Calculated properties

According to LAK on r²SCAN geometries, an In atom (with a share of the trapped electrons; neighbours O at 2.19 and 2.36 Å; nearest metal Zn at 3.13 Å; 3.46 Å from the defect) at interstitial H (charge -1; as a hydroxyl; nearest metals Zn at 2.4 Å, Ga at 2.7 Å, In at 2.8 Å, In at 2.9 Å and Zn at 3.3 Å) in a-InGaZnO₄ (remark: such values missed their lab check, which had only other elements; a learned potential made the glass; metals trap two of the electrons, and in HSE06 such forms are almost never as stable as charge +1; includes a lasting rearrangement of the glass) has a ¹¹⁵In C_Q of -312 MHz and a η (EFG) of 0.68.

At the DFT-r2SCAN level, an In atom (bonded to 6 O at 2.14 to 2.40 Å) in In-Ga-Zn oxide (amorphous, 2:1:1 metal atomic ratio) (undefected host, quenched structure no. 1) (remark: such values missed their lab check, which had only other elements; a learned potential made the glass) shows a ¹¹⁵In C_Q of -199 MHz and a η (EFG) of 0.60.

At the LAK on r²SCAN geometries level, an In atom (bonded to 6 O; 2.87 Å from the defect) at interstitial H (charge -1; as a hydroxyl; nearest metals In at 2.6 Å, Ga at 2.8 Å, Ga at 2.8 Å, In at 2.9 Å and Ga at 3.0 Å) in a-InGaO (In:Ga = 3:1) (remark: such values missed their lab check, which had only other elements; a learned potential made the glass; it may ionize in a larger cell; metals trap two of the electrons, and in HSE06 such forms are almost never as stable as charge +1) shows a ¹¹⁵In C_Q of 128 MHz.

At the r²SCAN with semicore states level, an In atom (bonded to 6 O at 2.04 to 2.63 Å) in amorphous In-Ga-Zn oxide (In:Ga:Zn = 3:1:2) (defect-free, quenched sample 4) (remark: such values missed their lab check, which had only other elements; a learned potential made the glass; the sign means little, as η is near 1) shows a ¹¹⁵In C_Q of 171 MHz.

According to LAK on r²SCAN geometries, an In atom (bonded to 5 O; 3.83 Å from the defect) at an O vacancy holding one H (charge +1; as H on metal; the missing O was bonded to 1 In and 3 Zn; nearest metals In at 2.0 Å, Zn at 2.1 Å, Zn at 2.2 Å, Zn at 2.7 Å and Zn at 3.2 Å) in amorphous In-Ga-Zn oxide (In:Ga:Zn = 3:1:1) (remark: such values missed their lab check, which had only other elements; a learned potential made the glass) has a ¹¹⁵In C_Q of 207 MHz.

According to LAK on r²SCAN geometries, an In atom (bonded to 6 O at 2.11 to 2.31 Å) (the highest in coupling of 3 such) in a-In₂O₃ (undefected host, quenched structure no. 3) (remark: such values missed their lab check, which had only other elements; a learned potential made the glass) has a ¹¹⁵In C_Q of 201 MHz.

At the HSE06 on r²SCAN geometries level, an In atom (bonded to 5 O; 2.46 Å from the defect) at interstitial H (charge -1; as H on metal; nearest metals In at 1.8 Å, In at 2.2 Å, Zn at 2.4 Å, In at 2.5 Å and In at 3.1 Å) in In-Ga-Zn oxide (amorphous, 4:2:3 metal atomic ratio) (remark: such values missed their lab check, which had only other elements; a learned potential made the glass; usually not the lowest form at this charge) shows a ¹¹⁵In C_Q of 264 MHz.

According to LAK on r²SCAN geometries, an In atom (bonded to 5 O; to 6 O without the defect; 2.18 Å from the defect) at an O vacancy (charge +2; the missing O was bonded to 1 In and 2 Ga; nearest metals In at 2.2 Å, Ga at 2.2 Å, Ga at 2.3 Å, In at 3.4 Å and Zn at 3.4 Å) in In-Ga-Zn oxide (amorphous, 2:3:1 metal atomic ratio) (remark: such values missed their lab check, which had only other elements; a learned potential made the glass) has a ¹¹⁵In C_Q of -187 MHz.

At the LAK on r²SCAN geometries level, an In atom (bonded to 6 O; to 5 O without the defect; 2.89 Å from the defect) at interstitial H (charge +1; as a hydroxyl; nearest metals Ga at 2.4 Å, In at 2.6 Å, In at 2.9 Å, In at 3.1 Å and In at 3.3 Å) in amorphous In-Ga-Zn oxide (In:Ga:Zn = 10:1:1) (remark: such values missed their lab check, which had only other elements; a learned potential made the glass; includes a lasting rearrangement of the glass) shows a ¹¹⁵In C_Q of 78 MHz.

At the LAK on r²SCAN geometries level, an In atom (bonded to 6 O at 2.01 to 2.48 Å) in In-Ga-Zn oxide (amorphous, 2:1:2 metal atomic ratio) (undefected host, quenched structure no. 4) (remark: such values missed their lab check, which had only other elements; a learned potential made the glass) shows a ¹¹⁵In C_Q of -369 MHz.

At the DFT-r2SCAN level, an In atom (bonded to 4 O; to 5 O without the defect; 2.33 Å from the defect) at an O vacancy holding one H (charge -1; as H on metal; the missing O was bonded to 1 In, 1 Ga and 1 Zn; nearest metals In at 1.7 Å, In at 2.0 Å, In at 2.3 Å, Zn at 2.3 Å and Zn at 3.7 Å) in In-Ga-Zn oxide (amorphous, 5:1:6 metal atomic ratio) (remark: such values missed their lab check, which had only other elements; a learned potential made the glass; the structure isn't a minimum in HSE06; metals trap two of the electrons, and in HSE06 such forms are almost never as stable as charge +1) shows a ¹¹⁵In C_Q of 217 MHz and a η (EFG) of 0.70.